Calculated properties

Within EAM (force field), Co2Pt2Cu (No. 44) is found to have an atomic volume of 12.6 A^3/atom.